* methylated amorphous SiO2 with 2.8 Si-CH3/nm² and 1.4 OH/nm² (model of SiOCH), reaction O-[C3H9Si]* + Si2Cl6 → O-Si(SiCl3)Cl2* + [C3H9Si]Cl at a full inhibitor layer of (dimethylamino)trimethylsilane (bound by SiMe3(NMe2) + H* → SiC3H9* + C2H7N; 0.7 per nm²), supercell area 1.45 nm², p_gas = 10 Pa: transition-state theory on rev-vdW-DF2//r2SCAN+rVV10 (remark: not checked against measurements; an unconfirmed saddle; one patch of a glass that a learned potential made; the slab may have a lower form; with estimated vibrations) log10 of the net rate per site in s⁻¹, ignoring competing reactions (250 °C) -20.5, log10 of the net rate per site in s⁻¹, ignoring competing reactions (400 °C) -16.3, log10 of the net rate per site in s⁻¹, ignoring competing reactions (550 °C) -13.6